Simulation summary

Formula & Space group & Case & Method & Remark & Result \\
\hline
trigonal ordered Hf$_{0.5}$Ti$_{0.5}$Br$_3$ & P$\bar{3}$1m, No. 162 & - & EV93 & doubtful: the k-mesh, or the interpolation on it, may be too coarse & spin polarisation near the Fermi level 61.81 %; max. atomic spin moment m$_s$ 0.563 Bohr magnetons \\
orthorhombic Ca$_4$AgAuN$_2$ & Amm2, No. 38 & 1 + 1 superlattice & hybrid DFT (HSE06) & doubtful: the gap is so narrow that the bands may be crossed or inverted & calculated band gap E$_g$ 0.1 eV \\
cubic WV$_4$Al & F$\bar{4}$3m, No. 216 & - & DFT-LDA & - & density of states within about 0.4 eV of the Fermi energy 1.224 states/eV per atom \\
Sc2Fe2CoAl & C2/m & - & PET-OMat-S (machine-learned potential) & - & V/N 15 Å³ per atom \\